DFT results

reaction Ru(acac)3(g) + BH3(g) → Ru(s) + BH2OC(CH3)(CHC(CH3)(O))(g) + 1/5 CHCCHCO(g) + 2.433 CH3CHCH2(g) + 19/10 CO2(g), acac: acetylacetonate by ωB97M-V with measured sublimation enthalpies (remark: this method missed its lab check) → reaction enthalpy at 298 K -1.67 eV
atomic N adsorbed on 4H-SiC(000-1), with one H on each top C atom, areal density of adsorbates: 1.02 nm⁻² by r²SCAN+rVV10 (remark: a bond of the surface opens) → net Bader charge on the adsorbate -2.00 e, vacuum level shift on adsorption 0.20 eV, magnitude of the adsorbate's Hirshfeld spin moment 0.11 μB
pre-reactive complex for gas-phase ligand exchange between NbH2Cl3 and BH3 to form NbH3Cl2 and BH2Cl, spin multiplicity 1 by ωB97M-V//ωB97X-D3(BJ) (remark: not checked against measurements) → enthalpy at 298 K relative to the separated reactants -155.0 kJ/mol
ZnSe (zinc selenide), Sn-on-Zn substitution (Sn_Zn), overall spin moment 1 μB when the defect charge is +1, 0 μB when it is 0 by HISS + one-dimensional multiphonon theory with HSE06 coupling (remark: from an extrapolated curve; other routes probably dominate; such values missed their lab check badly, and real capture can be far faster) → direct multiphonon capture cross-section at 300 K (electron capture at charge +1) 5.9e-16 cm²